{"formula": "bare ZrO2(001) (monoclinic, rearranged, 0.9 HBr adsorbed per nm²)", "case": "in-plane supercell area: 1.07 nm2", "xc": "r²SCAN+rVV10", "shift of the vacuum level from the unmodified surface, relative to the potential deep in the slab [eV]": -0.23}
{"formula": "a rearranged form of hydroxylated tetragonal SrTiO3(001), SrO-ended, with OH that bridge two Sr and lattice OH, after replacing 5.0 OH per nm² by F", "case": "1.21 nm² cell", "xc": "r²SCAN+rVV10", "shift of the vacuum level from the unmodified surface, relative to the potential deep in the slab [eV]": 1.34}
{"formula": "GaN(10-10) carrying 8.1 × 10¹⁴ HCl cm⁻² on a termination of one NH2 per top Ga and one H per top N", "case": "in-plane supercell area: 0.99 nm2", "xc": "HSE06//r²SCAN+rVV10", "shift of the vacuum level from the unmodified surface, relative to the potential deep in the slab [eV]": 1.81}
{"formula": "Ge(100)-(2×1):H (one H on each dimer atom) with 4.7 H per nm² replaced by F", "case": "in-plane supercell area: 1.28 nm2", "xc": "RPBE//r²SCAN+rVV10", "remark": "r2SCAN+rVV10 missed its lab check on level shifts", "shift of the vacuum level from the unmodified surface, relative to the potential deep in the slab [eV]": 1.69}
{"formula": "restructured bare (0001) surface of β-Si3N4 following adsorption of 4.0 chlorine atoms per square nanometer", "case": "in-plane supercell area: 1.50 nm2", "xc": "r²SCAN+rVV10", "remark": "a rebuilt layer, which a real surface needn't reach", "shift of the vacuum level from the unmodified surface, relative to the potential deep in the slab [eV]": 0.16}
{"formula": "MgO(111) surface after fluorination (13.1 F in bridging sites per nm²) and adsorption of 6.6 HF per nm²", "case": "in-plane supercell area: 0.92 nm2", "xc": "RPBE//r²SCAN+rVV10", "remark": "a rebuilt layer, which a real surface needn't reach", "shift of the vacuum level from the unmodified surface, relative to the potential deep in the slab [eV]": -0.35}
{"formula": "hydroxyl-covered (111) facet of bixbyite-structured Y2O3 carrying 3.1 bridged OH groups per square nanometer, after taking up 3.1 HCl per square nanometer", "case": "in-plane supercell area: 1.94 nm2", "xc": "HSE06//r²SCAN+rVV10", "remark": "a rebuilt layer, which a real surface needn't reach", "shift of the vacuum level from the unmodified surface, relative to the potential deep in the slab [eV]": 0.92}
{"formula": "initially bare rutile SnO2(110), after adsorbing 1.6 HF per nm²", "case": "1.29 nm² cell", "xc": "RPBE//r²SCAN+rVV10", "remark": "sensitive to the slab's thickness", "shift of the vacuum level from the unmodified surface, relative to the potential deep in the slab [eV]": 0.09}
{"formula": "diamond(111), with one H on each top C atom, after replacing 9.1 H per nm² by F", "case": "in-plane supercell area: 0.88 nm2", "xc": "r²SCAN+rVV10", "remark": "this method missed its lab check on level shifts", "shift of the vacuum level from the unmodified surface, relative to the potential deep in the slab [eV]": 2.59}